Computed values

r2SCAN on HSE06 geometries gives a nearest-neighbor Vac_C–Ge_Si pair in 4H-SiC in P63mc (4H polytype, charge +1, spin 1/2, on the hexagonal site of Si and the quasi-cubic site of C, about Cs symmetry, nucleus: C with 4 Si at 1.85 to 1.91 Å, 3.74 Å from the atom with the most spin, mean of 2 alike) (remark: in a test radical the isotropic part was over 25% off the all-electron value) an isotropic ¹³C hyperfine coupling constant of 19.7 MHz and an axial component b of the carbon-13 hyperfine tensor (A∥ = a + 2b) of 2.49 MHz.